R-3m SnSb2Te4(0001) on Fd-3m Si(110), fit 3 was studied in r2SCAN+rVV10, where its ideal work of separation equals 0.908 J m⁻², its minimum distance across the interface d_min equals 2.59 angstrom and its interfacial dipole shift equals -0.206 eV. hexagonal CdSe (10-10) on top of tetragonal Ba2SnO4 (001) was studied in r2SCAN+rVV10, where its ideal work of separation equals 0.574 J m⁻², its minimum distance across the interface d_min equals 2.22 angstrom and its interfacial dipole shift equals 2.58 eV. hexagonal Co (10-10) on top of orthorhombic BaCu4S3 (010) was studied in r2SCAN+rVV10, where its minimum distance across the interface d_min equals 2.28 angstrom and its interfacial dipole shift equals 2.48 eV. Cmc21 Mg2PN3(100) on P42/mnm TiO2(100) was studied in r2SCAN+rVV10, where its ideal work of separation equals 0.712 J m⁻², its minimum distance across the interface d_min equals 2.09 angstrom and its interfacial dipole shift equals -1.55 eV. Within r²SCAN, AgCuAl2Te4 (I-4, No. 82) is found to have an elastic shear modulus of 22 GPa and a Young's modulus (Y) of 57 GPa. Within r2SCAN+rVV10 with HSE06 band edges, SrFI on BiITe (remark: this method failed a lab check: barrier for holes) is found to have an Ev(BiITe) - Ev(SrFI) of 1.44 eV. the cubic LaBi (100)/tetragonal Ba2ZnN2 (001) contact was studied in r2SCAN+rVV10 with HSE06 band edges (remark: this method failed a lab check: a barrier's change between two metals on one substrate), where its electron injection barrier equals 0.846 eV and its hole injection barrier equals 0.338 eV. κ-Hf9W4B was studied in PBEsol, where its total magnetic moment per atom equals 0.00 μ_B/atom.